First-principles data

compound; space group; system; functional; remark; result
Nb2FeB2; P4/mbm, tetragonal; -; DFT-LDA; -; E_f -0.7 eV/atom
Pb2CdSeTe2; Imm2; (100) surface, 8.7 Å film; DFT (PBEsol); -; specific surface energy 0.3 J/m²
Co3Si2; P-3m1, trigonal; (10-10) face, 9.7 Å thick film; HSE06 hybrid DFT; doubtful: it includes the strain energy of another functional's geometry; specific surface energy 3.2 J/m²
YSc4InN6; P-3m1, trigonal; neutral H_i, 36-atom supercell, referenced to the pure elements; DFT (PBEsol); -; defect formation enthalpy ΔHf 0.6 eV
CdZn3S3Se; P3m1, trigonal; neutral V_Cd, supercell of 32 atoms; TM; doubtful: the moment doesn't fit the electron count, so bands are partly filled on this k-mesh; "calculated widest DOS gap near the Fermi level EF 1.656 eV; calculated energy gap between occupied and unoccupied states 0.000 eV"
RbKNaReO4; I-4, tetragonal; -; r2SCAN meta-GGA; -; electron band mass 1.91 m₀
V8Ru; I4/mmm, tetragonal; -; DFT (PBEsol); -; "C33 334.0 GPa; C44 44.99 GPa; Poisson's ratio νH in the Hill approximation 0.385; speed of sound (longitudinal, polycrystalline) 6.311 km/s; vt (polycrystal) 2.732 km/s; Debye temperature from elastic constants 391.7 K"
Zr12In2BiSb; Fm-3, cubic; -; PET-OMAD-S (machine-learned potential); -; bulk modulus K 96 GPa
Ru7Co3; P-6m2; Mn substituting for Co (site 1 of 2), 16.7% Mn; DFT-LDA; -; "DOS within ~0.4 eV of EF 1.057 states/eV per atom; near-EF spin polarization -1.92 %; highest spin moment of any atom 0.961 Bohr magnetons"
TaVSi2P2; P4mm, tetragonal; -; SevenNet-0 (machine-learned potential); -; volume per atom 14 A^3/atom
InAu5Sb2; P21/m, monoclinic; -; PET-OMAD-S (machine-learned potential); -; softest optical mode frequency at q = 0 (negative if unstable) 16.92 cm^-1
MgLa2N2; I4/mmm, tetragonal; (101) face, 10.8 Å thick film; MS0; -; DOS within ~0.2 eV of EF 0.459 states/eV per atom